compound, space group, system, method, remark, result
hexagonal PdAg3, #187, -, r2SCAN, -, cell volume per atom 16.7 Å³ per atom
L11 CoPt, #166, "(11-20) face, 8.1-Å-thick slab", PBE, -, total magnetic moment per atom 1.16 μ_B/atom
CaCdF4, Pmmn, "(100) surface, 7.8 Å film", PBE, -, average nearest-neighbor distance 2.304 Å; distance between the top and bottom atomic planes of the slab 5.891 Å; shortest interatomic distance d_min 2.253 Å
Al13Os4, P-1, "Sn substituting for Al (site 7 of 7), 1 in 26", PBE, -, a 4.282 Å; unit cell dimension b 7.901 Å; c 9.101 Å; ⟨d⟩ from the doped site to its 12 NNs 2.846 Å; lattice volume change on a per-atom basis 1.588 %
tetragonal TiNbCN, #123, "neutral Ti-on-Nb antisite defect, simulation box of 32 atoms", PBE, -, mean outward relaxation of the nearest neighbours around the defect -0.026 Å; maximum change in position of a host atom 0.028 Å
hexagonal NbW2MoS8, #187, "Sb atom occupying a S lattice site (site 4 of 4), Sb doping level: 12.5%", PBE, doubtful, electronic DOS in a window of about ±0.4 eV centered on the Fermi energy 0.121 states/eV per atom
hexagonal NbReSi, #189, "(10-10) face, 6.0-Å-thick slab", PBE, -, average nearest-neighbor distance 2.531 Å; distance between the top and bottom atomic planes of the slab 4.355 Å; shortest interatomic distance d_min 2.372 Å
VSnS4, C2/m, -, PBE+D3(BJ), -, cell volume per atom 19.5 Å³ per atom
GeSi2C3, P3m1, "neutral Ge vacancy, 24-atom cell, from the pure elements", LDA, doubtful: it includes the strain energy of another functional's geometry, E_f 6.60 eV
B1 magnesium selenide, -, "(001) face, 16.3-Å-thick slab", PW91, doubtful: it includes the strain energy of another functional's geometry, surface energy per unit area 0.35 J/m2
Ag3Ga, R-3m, -, LDA, -, electronic DOS in a window of about ±0.4 eV centered on the Fermi energy 0.328 states/eV per atom
cubic LiNiCdIn, #216, -, PET-OMat-S (machine-learned potential), -, ΔH_f -0.22 eV atom⁻¹
SnGe2N4, P21/m, -, PBEsol, doubtful, ΔH_f 0.01 eV atom⁻¹
L12 HfIr3, -, "neutral O in an interstitial position, 32-atom cell, Hf-rich growth conditions", PBEsol, -, E_f 0.49 eV
tetragonal cadmium thiochromite, #141, "Bi atom occupying a Cd lattice site, substituted fraction x = 1/4", LDA, -, a 7.148 Å; c 10.09 Å; ⟨d⟩ from the doped site to its 4 NNs 2.594 Å; lattice volume change on a per-atom basis 2.081 %
Na2CdSnSe4, C2/m, -, PBEsol, doubtful: the gap is so narrow that the bands may be crossed or inverted, theoretical smallest direct gap 0.254 eV